Simulation summary

crystal  space group  system  functional  remark  result
wurtzite GaN  P63mc  Li on Ga's site, charge -2  DFT-r2SCAN  -  Bader charge of N (mean over 4 atoms 2.0 Å from the defect's centre) -1.65 e; Bader charge of Ga (mean over 9 atoms 3.1 Å from the defect's centre) 1.61 e; Bader charge of Ga (mean over 3 atoms 3.2 Å from the defect's centre) 1.61 e
amorphous Si3N4 with 4.3 F and 4.3 NH per nm²  -  surface N atom (bonded to 3 Si; 3.1 Å below the surface's top heavy atom)  r2SCAN on r2SCAN+rVV10 geometries  one small patch, and a learned potential made the glass; the surface is metastable, as it has a lower form  Bader charge of N (ground state) -2.30 e; Bader charge of N (with the core hole, counting its charge) -1.72 e
a-SiO$_2$ (4.1 OH/nm²)  -  N atom (in C9H24HfN3; bonded to 2 C and Hf; accepting an H bond from O) of the adsorbed product of the step O-H* + Hf(NEtMe)4 → O-Hf(NEtMe)3* + HNEtMe, coverage 0.69 × 10¹⁴ cm⁻²  r2SCAN on r2SCAN+rVV10 geometries  one small patch, and a learned potential made the glass; the surface is metastable, as it has a lower form; the product may have lower forms  Bader charge of N (ground state) -1.30 e; Bader charge of N (with the core hole, counting its charge) -1.21 e; adsorbate's gain of Bader electrons with the core hole (which overstates the charge transfer) 0.14
aluminum nitride (AlN)  P6$_3$mc, #186  cleavage along a (10$\bar{1}$0) plane decorated with N interstitials, wurtzite structure, 1.62 N per nm² or 1 per 4 primitive cells of the plane, neutral cell, cut between atomic planes 1.79 Å apart, with Al and N outermost on both sides, with N on the relaxed surface after cleaving  DFT-r2SCAN  -  Bader charge of N -0.76 e; shortest N-N distance 1.474 Å; height of N above the outermost host atom 1.30 Å; magnetic moment of N 0.60 μB